At the r2SCAN and HSE06 level, samarium manganese gallium sulfide (Sm₃MnGaS₇) (P6₃, no. 173) shows an εs of 16.4.